Hf2TaOs4In [P4/mmm] | LDA | magnetic moment 0.00 μB per atom
ScPtAl [Pnma] | HSEsol | mean energy of a set of vacancies 2.12 eV
V7Mn6Fe2 [P4/mmm] | r2SCAN | formation energy -0.20 eV per atom
PbHf(BO3)2 [R-3] | r2SCAN | density 6.80 g/cm³ | energy above competing phases -4 meV/atom | cohesive energy 6.59 eV/atom
Zr2GaSi3 [Pmma] | r2SCAN | formation energy -0.65 eV per atom
Zr2SnO5 [Iba2] | HSE06 | volume 13.5 Å³ per atom
Si24O48(O2) [P4/mmm] | HSE06 | calculated band gap 5.25 eV
Bi13Te12Se4Cl8 [R-3m] | r²SCAN+rVV10 | density 6.66 g/cm³ | energy above competing phases 28 meV/atom | cohesive energy 2.85 eV/atom | states at Fermi level 0.15 per eV per atom
Ti2VO5 [C2/c] | r²SCAN+U | magnetic moment 0.00 μB per atom
Ti3Ge2N2 [P63/mmc] | r2SCAN | volume 12.6 Å³ per atom
Ba31CaTi7SiN32 [P1] | HSEsol | volume 20.1 Å³ per atom
BiCuSI2 [P3m1] | r²SCAN+rVV10 | bulk modulus 29 GPa